H interstitial near the interface of SiO2 on the (0001) and (000-1) faces of 4H-SiC, model 3 (2.3 Å into the 4H-SiC from interface 2, the C face, (000-1), of 4H-SiC against SiO2, bonded to 1 C at charge +1, bonded to 3 Si at charge -1) was studied in hybrid DFT (HSE06) (remark: one site in one model; a metastable level; this method missed its lab check; includes rebonding), where its fixed-geometry 0 → +1 level above the valence-band edge of 4H-SiC equals 1.54 eV, its structural relaxation energy after vertical charging, q = 0 to q = +1 equals 1.20 eV and its mass-weighted displacement ΔQ between charge states +1 and 0 equals 5.8 amu^½ Å.